Calculated properties

With HISS, we obtain for tetragonal intermetallic LaTa2Fe3(110) surface in P4/mmm, #123 (4.3 Å film) a computed band gap of 0.00 eV.

Calculations on orthorhombic zinc(II) oxide(100) surface in Pnma, #62 (8.5 Å film) with HSE yield a computed band gap of 2.84 eV. In experiments on bulk ZnO (hexagonal), the band gap is 3.3 eV (298 K, direct, approximate).

With r²SCAN, we obtain for MnReAl in I4mm a computed band gap of 0.00 eV.

Calculations on rhombohedral intermetallic Fe3Ga2(11-20) surface in R-3m, #166 (4.0 Å film) with HSE12 yield a computed band gap of 0.00 eV.